Calculated properties

Calculations on the reaction Ru(MeCp)2* → Ru(MeCp)* + (MeCp)* on Ru(0001) precovered with 7.5 NH per nm² (supercell area of 1.59 nm²) with r2SCAN+rVV10//rev-vdW-DF2 (remark: the same calculation in rev-vdW-DF2 missed its lab check on clean surfaces' barriers; the layer has a lower arrangement that the search missed; the clean surface was searched harder than the layer; DFT didn't follow the whole path; it binds differently on the clean surface; the clean surface's value is doubtful) yield a change in apparent activation energy relative to the clean surface, both measured from the gas phase of 1.08 eV.
Calculations on the reaction N2H4* → 2 NH2* on Rh(211) precovered with 1.7 (MeCp) per nm² (supercell area of 1.78 nm²) with RPBE//rev-vdW-DF2 (remark: the layer has a lower arrangement that the search missed; the clean surface's cell may differ in width) yield a change in apparent activation energy relative to the clean surface, both measured from the gas phase of 0.51 eV.
With optB88-vdW//rev-vdW-DF2, we obtain for the reaction SiCl4* → SiCl3* + Cl* on Si-terminated Mo3Si(110) precovered with 3.0 CO per nm² (supercell area of 1.35 nm²) (remark: the same calculation in rev-vdW-DF2 missed its lab check on clean surfaces' barriers; DFT didn't follow the whole path; the clean surface's value is doubtful) a change in apparent activation energy relative to the clean surface, both measured from the gas phase of 0.02 eV.
With r2SCAN+rVV10//rev-vdW-DF2, we obtain for the dissociation of adsorbed Ni(PF3)4 into adsorbed Ni(PF3)3 and PF3 on the Ni/Si-terminated NiSi(111) surface bearing 3.9 I atoms per nm² (supercell area of 1.54 nm²) (remark: the same calculation in rev-vdW-DF2 missed its lab check on clean surfaces' barriers; the clean surface was searched harder than the layer) a change in apparent activation energy relative to the clean surface, both measured from the gas phase of 0.39 eV.
With rev-vdW-DF2, we obtain for the reaction Ir(hfac)(CO)2* → Ir(CO)2* + hfac* on Ir(111) precovered with 6.2 CH3 per nm² (1.61 nm² cell, hfac: hexafluoroacetylacetonate) (remark: this method missed its lab check on clean surfaces' barriers; the barrier may be too high, as the path starts above the reactants' lowest state; the clean surface's value is doubtful) a change in apparent activation energy relative to the clean surface, both measured from the gas phase of 2.31 eV.
Calculations on bond cleavage in NH3* to yield NH2* and H* on Mo(110) with an acetylacetonate adlayer of 1.7 ligands nm⁻² (1.75 nm² cell, acac: acetylacetonate) with rev-vdW-DF2 (remark: this method missed its lab check on clean surfaces' barriers; the search may have missed a lower arrangement of the layer; the clean surface's cell may differ in width) yield a change in apparent activation energy relative to the clean surface, both measured from the gas phase of 0.12 eV.
With rev-vdW-DF2, we obtain for H loss from SiH4* to give SiH3* and H* on the Si-terminated (111) facet of NiSi2 already carrying 13.0 Ni adatoms per nm² (supercell area of 1.15 nm²) (remark: this method missed its lab check on clean surfaces' barriers; it binds differently on the clean surface) a change in apparent activation energy relative to the clean surface, both measured from the gas phase of -2.05 eV.
With r2SCAN+rVV10//rev-vdW-DF2, we obtain for SiH2Cl2* scission to SiHCl2* + H* on Si-terminated IrSi (011) (axis convention b < a < c) precovered by 19.1 Ir nm⁻² (supercell area of 1.57 nm²) (remark: the same calculation in rev-vdW-DF2 missed its lab check on clean surfaces' barriers; the saddle is mainly another motion than the bond's breaking; the clean surface's value is doubtful) a change in apparent activation energy relative to the clean surface, both measured from the gas phase of -0.31 eV.